Calculated properties

With MACE-MPA-0 (machine-learned potential), we obtain for NiCoBeGe (F-43m) a softest optical mode frequency at q = 0 (negative if unstable) of 185.9 1/cm.
Calculations on an atomically thin sheet of VMoWS6 (Cm) (2 layers) with r2SCAN+rVV10 yield an E_vac − E_F of 5.96 eV.
With HSE03, we obtain for Ge (111) (13.3 Å film, hydrogen-capped) an EA of 3.93 eV.
Calculations on Bi3SbS3Te3 (010) (Cm) (4.2 Å film) with HSE06@PBE yield an ionization potential (IP) of 5.59 eV.